Calculated properties

r2SCAN+SOC predicts that the HgZn₄S₃Se₂ (010) surface in #44 (d_slab = 7.9 Å) (remark: doubtful: it includes the strain energy of another functional's geometry) has a surface formation energy of 0.41 J m-2.
PBEsol gives CoNiAs in #62 a near-Fermi-level density of states (DOS, window half-width ≈ 0.4 eV) of 0.633 states/eV per atom.
PBEsol gives vanadium at the Mo position (next to 4 S and 2 Te) in a sheet of Mo₂S₃Te (1/12 substitution) a net spin magnetic moment per cell of 0.998 μB and a largest single-site spin moment (m_max) of 0.218 μB.
PBEsol gives CsCrTe₂ in #166 (remark: without LO-TO splitting) an ω_max(Γ) of 215 1/cm.